First-principles data

Formula & Space group & Theory & Result \\
\hline
C$_4$H$_6$S$_3$ & No. 14 & hybrid DFT (HSE06) & calculated least direct gap 3.38 eV; calculated band gap with spin-orbit coupling 3.33 eV \\
CaY$_2$Cu$_6$ & No. 191 & DFT (r2SCAN) & interband ε2 (0.5 eV) 95; interband ε2 (0.75 eV) 42; interband ε2 (1 eV) 35; interband ε2 (1.25 eV) 24; interband ε2 (1.5 eV) 17; interband ε2 (2 eV) 8.8 \\
Hf4ZrMnSb2 & I4/mcm & DFT (r2SCAN) & states at the Fermi level 0.70 per eV per atom \\
TiNiRhAu & Pmmm & DFT (r2SCAN) & electrons per atom (filled shells, Au 5d) 9.5; band centre from the Fermi level (filled shells, Au 5d) -5.94 eV \\